Calculated properties

orthorhombic Zr2NiSi (Amm2, no. 38) by r2SCAN -> average volume per atom 17.4 A^3/atom